- rhombohedral cesium hexafluoroiodate(V) (R-3m): SevenNet-0 (machine-learned potential) lowest optical-branch frequency at the BZ center (negative for an imaginary mode) -141.3 cm-1
- orthorhombic Sc6Ru3Pt2 (Immm): PET-OMat-S (machine-learned potential) lowest optical-branch frequency at the BZ center (negative for an imaginary mode) 82.20 cm-1
- hexagonal TaAg3Al2 (P63/mmc): PBEsol lowest optical-branch frequency at the BZ center (negative for an imaginary mode) 39.23 cm-1
- tetragonal Gd2Ag2In (P4/mbm): HSE06 lowest optical-branch frequency at the BZ center (negative for an imaginary mode) 50.13 cm-1
- Mg2YTaO6 (R3): MACE-MPA-0 (machine-learned potential) lowest optical-branch frequency at the BZ center (negative for an imaginary mode) 152.0 cm-1
- rhombohedral ordered Zn0.25Cd0.75Te0.25Se0.75 (R3m): MACE-MPA-0 (machine-learned potential) lowest optical-branch frequency at the BZ center (negative for an imaginary mode) 35.10 cm-1
- tetragonal CrRuIr2 (P4/mmm): PBEsol lowest optical-branch frequency at the BZ center (negative for an imaginary mode) 104.4 cm-1
- tetragonal Ta5WCr4 (P4/mmm): MACE-MPA-0 (machine-learned potential) lowest optical-branch frequency at the BZ center (negative for an imaginary mode) 43.97 cm-1